DFT results

SnTi₃ in Pm3̄m, biaxially strained by +1.6% in the (001) plane
functional: BEEF-vdW
atomic volume: 18.1 Å³ per atom

GaGe₂Nb₄Sb₄Si in I4̄2m
functional: optB88-vdW
D(E) averaged from about 0.4 eV below to about 0.4 eV above EF: 0.276 states/eV per atom

AsCa₂NSr in P4/mmm, in the SrCa₂NSb lattice
functional: GGA-PBEsol
remark: without LO-TO splitting
highest phonon wavenumber at q = 0 (without LO–TO splitting): 321 1/cm

BaPtCdSn2 in Imm2
functional: r²SCAN
lowest zone-centre optic mode frequency (negative when imaginary): 44.89 1/cm

AuCuY₂ in Fm3̄m
functional: DFT-LDA
formation energy: -0.59 eV/atom

Mg₂S₅TeZn₄ in P3
functional: PET-MAD-S 1.6 (machine-learned potential)
shear modulus (VRH average): 25.59 GPa
Hill Young's modulus EH: 67.64 GPa
second-order elastic constant C11: 101.2 GPa
second-order elastic constant C12: 49.14 GPa
second-order elastic constant C13: 40.65 GPa
second-order elastic constant C33: 105.6 GPa

Bi₃PdZr₂ in P4̄m2
functional: PET-MAD-S 1.6 (machine-learned potential)
bulk modulus: 83 GPa

BaCdOSe in P6₃mc
functional: DFT-LDA
atomic volume: 23.7 Å³ per atom

Fe₅Nb in F4̄3m, pressure: 6 GPa
functional: PET-OMat-S (machine-learned potential)
atomic volume: 11.8 Å³ per atom

CdIn₂S₄ in I4̄2m, [001], [100] shear strain component = +4.5%
functional: GGA-PBEsol
remark: without LO-TO splitting
highest phonon wavenumber at q = 0 (without LO–TO splitting): 322 1/cm
measured: unstrained CdIn2S4 (spinel, Fd-3m): highest zone-centre phonon = 366 cm⁻¹ (300 K, A1g, Raman)

NiPd₂Sc₃ in P4/mmm
functional: r2SCAN+SOC
D(E) averaged from about 0.2 eV below to about 0.2 eV above EF: 0.581 states/eV per atom

O₅SnW in Cm
functional: AM05
atomic volume: 14.4 Å³ per atom

T′-La2CuO4 in I4/mmm, +1% biaxial strain in the (110) plane
functional: OFR2
D(E) averaged from about 0.2 eV below to about 0.2 eV above EF: 0.117 states/eV per atom

MnCo2Bi in Immm
functional: GGA-PBEsol
atomic volume: 14.0 Å³ per atom

TaW₅ in Cmmm, -2.4% [001] uniaxial strain
functional: HSE
calculated VBM–CBM gap: 0.00 eV

Cd₅S₂Se₃ in Imm2
functional: PET-MAD-S 1.6 (machine-learned potential)
lowest zone-centre optic mode frequency (negative when imaginary): 33.20 1/cm

Ag2TlBiCl6 in R3
functional: BLYP
calculated minimum vertical band gap: 2.592 eV

AsGa₃P₂ in P3m1, biaxially strained by +1.5% in the (0001) plane
functional: PBEsol on HSE06 bands + SOC
electron mobility (directional average, 300 K): 816.7 cm²/(V s)
average in-plane electron mobility at 300 K (strain plane): 1168 cm²/(V s)
electron mobility perpendicular to the strained plane at 300 K: 113.5 cm²/(V s)
directionally averaged hole mobility at 300 K: 287.7 cm²/(V s)
300 K average hole mobility in the plane of the applied strain: 304.8 cm²/(V s)
out-of-plane hole mobility at 300 K (normal to the strain plane): 253.3 cm²/(V s)

CoPtCu in Imm2
functional: HSE
atomic volume: 13.5 Å³ per atom

Mg₂N₂Zn in I4/mmm, biaxially strained by -3.6% in the (100) plane
functional: SevenNet-l3i5+D3(BJ) (machine-learned potential)
ΔE vs. the undeformed cell: 32.26 meV/atom
⟨σ∥⟩ (tension positive): -12.95 GPa

CInOSc in P6₃mc
functional: r²SCAN
hole effective mass (harmonic mean over directions): 0.624 m0

RbAsCl3F in P1
functional: r²SCAN
atomic volume: 30.0 Å³ per atom

CoB in P63/mmc, on the lattice of IrB
functional: PBEsol+DMFT
long-time d-shell moment in the paramagnet (maximum over sites): 0.192 μB
largest unscreened (instantaneous) d-shell local moment: 1.500 μB
mass enhancement m*/m: 1.440

GeSi3 in P-4m2, +1.5% biaxial strain in the (001) plane
functional: HSE
calculated VBM–CBM gap: 0.89 eV